{"compound": "HfAl2MgO6", "space_group": "R3", "method": "r2SCAN-L", "remark": "doubtful", "hole conductivity effective mass (directional harmonic mean) [m₀]": 1.187}
{"compound": "Pd2Ta", "space_group": "Immm", "system": "Ag incorporated on the Pd sublattice (Ag_Pd), on 1 of 18 sublattice sites", "method": "HISS", "density of states within about 0.4 eV of the Fermi energy [states/eV per atom]": 0.435}
{"compound": "Rb2NiH4", "space_group": "I4/mmm", "system": "(100) surface, 14.6 Å film", "method": "DFT-r2SCAN", "specific surface energy [J/m²]": 0.25}
{"compound": "Al2MoTi3 (10-10)", "space_group": "P-3m1", "system": "3.9 Å thick", "method": "r2SCAN+rVV10+SOC", "vacuum work function [eV]": 4.07}
{"compound": "Ti2Co4Al3", "space_group": "P-3m1", "method": "DFT (LDA)", "density of states within about 0.4 eV of the Fermi energy [states/eV per atom]": 0.891, "largest single-site spin moment (m_max) [μB]": 0.000}
{"compound": "GaCoRhFe (110)", "space_group": "F-43m", "system": "4.1 Å thick", "method": "DFT-PBEsol", "vacuum work function [eV]": 4.79}
{"compound": "Y5SnS4", "space_group": "I4/m", "system": "(100) surface, 13.3 Å film", "method": "DFT-r2SCAN", "vacuum work function [eV]": 2.75}
{"compound": "BiZnCu", "space_group": "Cmcm", "method": "rVV10", "bulk elastic modulus [GPa]": 46}
{"compound": "Ti4CoZn3", "space_group": "P4/mmm", "system": "(110) surface, 4.3 Å film", "method": "HSEsol", "remark": "doubtful", "vacuum work function [eV]": 4.23}
{"compound": "Sb2SeTe2", "space_group": "P2_1/m", "system": "neutral Se vacancy (V_Se), 40-atom supercell, referenced to the pure elements", "method": "r2SCAN+D3(BJ)", "defect formation enthalpy ΔHf [eV]": 1.58}
{"compound": "ferroelectric LiNbO3", "space_group": "R3c", "system": "Ge substituting for Li, 1 in 8", "method": "DFT-r2SCAN", "lattice parameter along the a axis [angstrom]": 5.226, "cell parameter along the c axis [angstrom]": 13.85, "average nearest-neighbor distance at the 6-coordinate dopant site [angstrom]": 2.245, "change in cell volume per atom [%]": 3.252}
{"compound": "CuTi3", "space_group": "Pm-3n", "system": "neutral Ti vacancy (V_Ti), titanium-rich, 32 atoms/cell", "method": "DFT-PBEsol", "defect formation enthalpy ΔHf [eV]": 2.25}
{"compound": "CuYSrS3", "space_group": "P2_1/m", "system": "neutral S vacancy (V_S) (next to 2 Sr and 3 Y), calculated in a cell of 36 atoms", "method": "DFT-PBEsol", "remark": "doubtful", "total spin moment ms of the cell [μB]": 0.333, "largest single-site spin moment (m_max) [μB]": 0.018}
{"compound": "Cd2HgZnS4", "space_group": "I-4", "system": "neutral Zn-on-Hg antisite, 32-atom cell, from the pure elements", "method": "DFT-HSE06", "remark": "doubtful: it includes the strain energy of another functional's geometry", "defect formation enthalpy ΔHf [eV]": -1.38}
{"compound": "Ga8Te5S3", "space_group": "P3m1", "system": "Se incorporated on the S sublattice (Se_S) (site 2 of 3), on 1 of 9 sublattice sites", "method": "rVV10", "ΔE_sub [eV]": 0.15}
{"compound": "In3Ni2", "space_group": "P-3m1", "method": "GAM", "density of states within about 0.4 eV of the Fermi energy [states/eV per atom]": 0.349}
{"compound": "Os2YSi2 (100)", "space_group": "I4/mmm", "system": "4.1 Å thick", "method": "DFT-r2SCAN", "specific surface energy [J/m²]": 2.52}
{"compound": "trigonal silver fulminate (AgNCO)", "space_group": "R-3", "method": "SevenNet-0 (machine-learned potential)", "remark": "doubtful: it relaxed to a cell whose proportions differ from the given one's by over 8%", "ΔEf [eV per atom]": 0.26}
{"compound": "Ac2MnNiO6", "space_group": "C2/m", "method": "vdW-DF2", "largest single-site spin moment (m_max) [μB]": 2.819}
{"compound": "Nb7Ti", "space_group": "I4/mmm", "system": "Cr incorporated on the Nb sublattice (Cr_Nb) (site 2 of 3), on 1 of 28 sublattice sites", "method": "DFT-r2SCAN", "lattice parameter along the a axis [angstrom]": 4.649, "cell parameter along the c axis [angstrom]": 13.10, "average nearest-neighbor distance at the 8-coordinate dopant site [angstrom]": 2.761, "change in cell volume per atom [%]": -1.144}
{"compound": "RhCr (110)", "space_group": "P4/mmm", "system": "5.5 Å thick", "method": "BLYP", "calculated bandgap energy [eV]": 0.00}
{"compound": "SnZrS3Se", "space_group": "Cm", "method": "MACE-MPA-0 (machine-learned potential)", "remark": "doubtful: it includes the strain energy of another functional's geometry", "ΔEf [eV per atom]": -0.89}
{"compound": "Ni3PtSi2", "space_group": "P4mm", "system": "neutral Si vacancy (V_Si) (next to 8 Ni and 1 Pt), 24-atom supercell, referenced to the pure elements", "method": "DFT-PBEsol", "defect formation enthalpy ΔHf [eV]": 3.41}
{"compound": "PdPt2Y", "space_group": "P4/mmm", "system": "neutral native Pd interstitial (Pd_i), calculated in a cell of 32 atoms", "method": "DFT-PBEsol", "density of states within about 0.4 eV of the Fermi energy [states/eV per atom]": 0.564}